Calculations on hexagonal Y3Al4Si2 [P-62m, No. 189] with r2SCAN yield a formation energy of -0.59 eV/atom. Calculations on cubic LiY5Se8 [F-43m, No. 216] with r2SCAN+rVV10 yield a formation energy of -2.06 eV/atom. Calculations on orthorhombic CuPSe2 [Pnma, No. 62] with r2SCAN yield a formation energy of -0.11 eV/atom. Calculations on CaAg2Al [R-3m] with r2SCAN yield a formation energy of -0.24 eV/atom. Calculations on orthorhombic ZnGe2P [Pmm2, No. 25] with r2SCAN yield a formation energy of -0.07 eV/atom. Calculations on triclinic Se2O3F2 [P-1, No. 2] with r2SCAN+rVV10 yield a formation energy of -1.14 eV/atom. Calculations on tetragonal MnFe8 [I4/mmm, No. 139] with r2SCAN yield a formation energy of 0.05 eV/atom. Calculations on monoclinic CaAg(SeO3)2 [C2/c, No. 15] with r2SCAN yield a formation energy of -1.27 eV/atom. Calculations on NbI4 [Cmc21] with r2SCAN+rVV10 yield a formation energy of -0.57 eV/atom. In the lab, it shows a formation enthalpy of -260 kJ/mol. Calculations on monoclinic Sc4Rh2Pt3 [C2/m, No. 12] with r2SCAN yield a formation energy of -1.09 eV/atom. Calculations on rhombohedral Ba2Pd3Ag [R-3m, No. 166] with r2SCAN yield a formation energy of -0.52 eV/atom. With r2SCAN+rVV10, we obtain for monoclinic KSr2SbCl8 [P2/m, No. 10] a formation energy of -2.14 eV/atom.